With HSE06-D3(BJ)//r2SCAN+rVV10, we obtain for (1-ethyl-1,4-cyclohexadiene)(ethylbenzene)ruthenium adsorbed on methylated amorphous SiO2 (a model of SiOCH), with 2.8 Si-CH3 and 1.4 OH per nm² (1.45 nm² cell) (remark: not checked against measurements; one patch of a glass that a learned potential made; the slab may have a lower form) a non-dissociative adsorption energy (negative if bound) of -1.01 eV.